Calculated properties

Calculations on YFe2Al2 (I4/mmm, no. 139) with MACE-MPA-0 (machine-learned potential) yield a ΔH_f of -0.24 eV/atom. Calculations on Zn4SeSTe2 (I-4, no. 82) with SevenNet-l3i5 (machine-learned potential) yield a ΔH_f of -0.59 eV/atom. Calculations on Cu4Cd3PbBi4 (P-43m) with PET-OMAD-S (machine-learned potential) yield a ΔH_f of 0.09 eV/atom. Calculations on Ba4Ni (Fdd2, no. 43) with GAM yield a ΔH_f of 0.14 eV/atom.